Simulation summary

GGA-PBEsol gives the L12 LaPd3(1 1 1) surface (7.2 Å film) an electron work function of 3.71 eV. DFT-LDA gives CoGeNiSi [P21/m, #11] a DOS within ~0.2 eV of EF of 0.373 states/eV per atom. GGA-PBEsol gives BaGeH2O4 [I-42d, #122] a mean atomic volume of 12.5 Å³/atom. GGA-PBE predicts that Ba(i) (q = 0) in ordered Ba0.5Sr0.5NbO3 [Fm-3m, #225] (30-atom cell, from the pure elements) (remark: doubtful) has a defect formation energy of 8.91 eV. GGA-PBEsol gives the ordered Ga0.5In0.5As0.5Sb0.5(11-20) surface [R3m, #160] (8.8 Å film) an ionization potential (IP) of 4.68 eV. GGA-PBE gives a neutral C vacancy in SiC [P63/mmc] (36-atom cell) (remark: doubtful) a DOS within ~0.4 eV of EF of 0.082 states/eV per atom. GGA-PBEsol gives Cd5SeTe4 [Cm] a hole effective mass (harmonic mean over directions) of 0.127 m₀. GGA-PBEsol predicts that Li(i) (q = 0) in 9R Li (48-atom cell) has a maximum host-atom displacement of 1.202 Å. PET-OMat-S (machine-learned potential) predicts that Ca(Na) in AlF6K2Na [Fm-3m, #225] (1 in 4) has a ΔE_sub of -0.69 eV. GGA-PBE gives MgN2Sn [P3m1, #156] a lattice constant a of 3.453 Å, a c-axis lattice parameter of 5.596 Å, a density ρ of 4.916 g cm⁻³, a mean NN distance of 2.066 Å and an average distance from Sn to its 4 nearest neighbors of 2.122 Å. GGA-PBE predicts that Al3Ga2InP6 [P31m, #157] has a hole effective mass (harmonic mean over directions) of 0.305 m₀, a Voigt–Reuss–Hill shear modulus of 44.21 GPa, a Hill-averaged Young's modulus of 111.2 GPa, a frequency of the highest optical mode at Γ in the computed cell of 411.1 cm-1, a GaAlP2–InAlP2 mixing energy (P3m1 endmembers as reference) of -4.762 meV atom⁻¹ and a ν (Hill average) of 0.258. DFT-LDA predicts that a sheet of ordered MoSe1.25S0.75 [Cm, #8] (2 layers) has a calculated direct gap Eg,dir of 1.438 eV.